Calculations on calcite-type vanadium borate with PBE+U yield a maximum local spin moment of 1.930 Bohr magnetons.

Calculations on Nb5Mn5Si6 (space group P31m) with r2SCAN meta-GGA yield a magnetic moment per atom of 0.89 μB per atom.